DFT results

r2SCAN+U gives CoGeNa2O4 (space group Pmn21) an enthalpy of formation of -1.81 eV/atom. DFT-HSE06 predicts that BiCa4I5 (space group C2/m) (temperature: 300) has a lattice part of the thermal conductivity parallel to c at 300 K (Boltzmann transport theory, HSE06 hybrid DFT) of 0.46 W/m·K. r2SCAN linear response gives Fe6Ge6Hf (space group P6/mmm) (transition: Néel) a mean-field Néel temperature T_N from linear-response theory of 2250 K and a Weiss temperature from linear-response exchange parameters of 1961 K. r2SCAN+rVV10 predicts that a (100) slab of AsRhS (space group P213) has an E_surf of 1.48 J/m^2. DFT-r2SCAN gives Ca3Ni4Sn4 (space group Immm) a magnetic moment of 0.00 μB/atom. DFT-r2SCAN gives CFPa (space group R-3m) a ρ of 9.84 g/cm3, a signed distance to the hull of all other phases (positive above) of -11 meV per atom and a crystal binding energy relative to isolated atoms of 6.98 eV/atom. DFT-HSE06 gives Ag2MnGeSe4 (space group I-4) a computed band gap of 1.51 eV. r2SCAN+rVV10 predicts that GeLa2Te4 (space group I-42d) has a ρ of 6.54 g/cm3, a signed distance to the hull of all other phases (positive above) of 166 meV per atom and a crystal binding energy relative to isolated atoms of 4.46 eV/atom. DFT-r2SCAN predicts that Ca3In4Y (space group P4/mmm) has a mean atomic volume of 27.8 Å^3/atom. DFT-r2SCAN predicts that AsI5Sr4 (space group C2/m) has a CBM effective mass of 0.60 mₑ. DFT-r2SCAN gives a (001) slab of AgAsMoO6 (space group P212121) an E_surf of 0.48 J/m^2. DFT-HSE06 gives LuMoO4 (space group C2/c) a MFP below which phonons contribute 50% of κ_lat at 300 K (HSE06, BTE) of 32.2 nm and a fractional four-phonon scattering rate Γ_4/Γ_tot of heat-carrying phonons at 300 K from the HSE06 Boltzmann transport equation (BTE) of 5.0 %.